Crystal; Case; Functional; Remark; Result
SiH2Cl2 adsorbed on α-cristobalite SiO2(101) with 2.4 OSiMe3 and 2.4 OH per nm²; coverage 0.61 per nm², intact; RPA@PBEsol//r2SCAN+rVV10; "not checked against measurements; distant slab atoms move, so it may depend on the cell's size; one of several forms of this termination"; E_ads (negative for stable adsorption) -0.27 eV
SiH2(NEt2)2 adsorbed on Si(100)-(2×1), with one Cl on each dimer atom; coverage 0.42 per nm², intact; RPBE-D3//r2SCAN+rVV10; not checked against measurements; E_ads (negative for stable adsorption) -0.47 eV
W(NtBu)2(NMe2)2 adsorbed on β-Si3N4(0001) with 6.0 OH and 6.0 NH per nm²; coverage 0.67 per nm², intact; RPBE-D3//r2SCAN+rVV10; "not checked against measurements; the surface is metastable, as it has a lower form"; E_ads (negative for stable adsorption) -0.99 eV
H2S adsorbed on chlorinated α-Al2O3(0001), with 5.1 terminal Cl and 5.1 bridging OH per nm²; coverage 0.73 per nm², intact; ωB97M-V//r2SCAN+rVV10; not checked against measurements; E_ads (negative for stable adsorption) -0.39 eV
HCl/fluorinated β-Ga2O3(010) (F_t 2.9 nm⁻², F_br 8.7 nm⁻²); coverage 0.73 per nm², intact; rev-vdW-DF2//r2SCAN+rVV10; "not checked against measurements; partly dissociated, with a bond stretched by over 18%; the surface is metastable, as it has a lower form"; E_ads (negative for stable adsorption) -0.88 eV
SiH3(NMe2) adsorbed on chlorinated rutile TiO2(110), with 2.6 terminal Cl and 2.6 bridging Cl per nm²; coverage 0.87 per nm², intact; HSE06-D3//r2SCAN+rVV10; "not checked against measurements; depends on the slab's thickness; at best metastable, as a reacted form is lower in r2SCAN+rVV10"; E_ads (negative for stable adsorption) -1.09 eV
Ru(acac)3 adsorbed on Ru(0001) precovered with 3.8 NH per nm²; 1.59 nm² cell, acac: acetylacetonate; optB88-vdW//rev-vdW-DF2; the same calculation in rev-vdW-DF2 missed its lab check on clean surfaces; "adsorption energy (negative values indicate binding) -2.24 eV; change in adsorbate binding energy from the clean surface (positive = weakened, negative = strengthened) 0.83 eV"
W(CO)6/m-HfO2(-111) (clean surface); coverage 0.76 per nm², intact; r2SCAN+rVV10; not checked against measurements; E_ads (negative for stable adsorption) -1.52 eV
SiH3CH2CHCH2/δ-Ni2Si(100) (Ni-terminated, axes b < a < c); -; RPBE//rev-vdW-DF2; the same calculation in rev-vdW-DF2 missed its lab check; "adsorption energy (negative values indicate binding) -1.63 eV; E_f [CH4(g)/SiH4(g)/H2(g) reference] 1.74 eV"
HCl on the clean bixbyite Y2O3(111) surface; coverage 0.52 per nm², intact; rev-vdW-DF2//r2SCAN+rVV10; "not checked against measurements; at best metastable, as a reacted form is lower in r2SCAN+rVV10"; E_ads (negative for stable adsorption) -0.37 eV
Al(CH3)ClI adsorbed on Al/Sc-terminated Al3Sc(111); -; optB88-vdW//rev-vdW-DF2; "the same calculation in rev-vdW-DF2 missed its lab check; some starts fell apart, so it may be short-lived"; "adsorption energy (negative values indicate binding) -2.10 eV; ΔE_form, energy zero set by solid Al and CH4, HCl, HI and H2 gases -3.75 eV"
CH2CCH2 adsorbed on Mo(111); -; optB88-vdW//rev-vdW-DF2; the same calculation in rev-vdW-DF2 missed its lab check; "adsorption energy (negative values indicate binding) -2.56 eV; formation energy w.r.t. CH4(g) + H2(g) 2.09 eV"
HNMe2 adsorbed on bare GaAs(110); coverage 0.74 per nm², intact; HSE06-D3//r2SCAN+rVV10; the same calculation in r2SCAN+rVV10 missed its lab check; E_ads (negative for stable adsorption) -1.55 eV
NEt3 adsorbed on 4H-SiC(0001), with one OH on each top Si atom; coverage 1.02 per nm², intact; HSE06-D3//r2SCAN+rVV10; "not checked against measurements; an idealized termination"; E_ads (negative for stable adsorption) -0.57 eV
Ir(211) with adsorbed SiHF3; -; RPBE//rev-vdW-DF2; the same calculation in rev-vdW-DF2 missed its lab check; "adsorption energy (negative values indicate binding) 0.15 eV; E_f [HF(g)/SiH4(g)/H2(g) reference] -3.37 eV"
SiH3OC(CH3)(CHC(CH3)(O)) adsorption on Co/Si-terminated CoSi2(110); -; r2SCAN+rVV10//rev-vdW-DF2; "the same calculation in rev-vdW-DF2 missed its lab check; a lower, chelated state may have been missed; some starts fell apart, so it may be short-lived"; "adsorption energy (negative values indicate binding) -2.04 eV; formation energy w.r.t. CH4(g) + H2O(g) + SiH4(g) + H2(g) 3.79 eV"